Computed values

compound; case; method; remark; energy relative to AcBbA BaAcB stacking [meV per unit cell]; interlayer spacing between the facing atomic planes [Å]
bilayer of α-In2Se3-type Al2Te3 (fourfold side down) on α-In2Se3-type Al2Te3 (fourfold side up) with its upper layer shifted 5/6 of the cell's long diagonal from AcBbA AcCbA stacking; sites lettered from the bottom, anions in capitals, AcBbA BaAcB is at 1/3; r2SCAN+rVV10; not checked against measurements; 45.96; 3.942
bilayer of α-In2Se3-type Al2Se3 (fourfold side down) on α-In2Se3-type Al2Se3 (fourfold side up) with its upper layer shifted 5/12 of the cell's long diagonal from AcBbA AcCbA stacking; sites lettered from the bottom, anions in capitals, AcBbA BaAcB is at 1/3; r2SCAN+rVV10; not checked against measurements; 7.35; 3.410